SnIn5Ni6 (space group R32), +2.25% shear, axes [0001] and [1-100] / DFT (PBEsol) / lowest Γ-point phonon frequency excluding acoustic modes (imaginary reported as negative) 64.26 cm^-1
Mg2STe (space group P3m1) / DFT (PBEsol) / lowest Γ-point phonon frequency excluding acoustic modes (imaginary reported as negative) 60.40 cm^-1 / directionally averaged lattice thermal conductivity κL at 300 K 8.606 W m⁻¹ K⁻¹ / phonon thermal conductivity κph in the plane normal to c at 300 K 9.302 W m⁻¹ K⁻¹ / phonon thermal conductivity along the c-axis at 300 K 7.214 W m⁻¹ K⁻¹ / orientation-averaged phonon thermal conductivity at 300 K for isotopically pure material 8.917 W m⁻¹ K⁻¹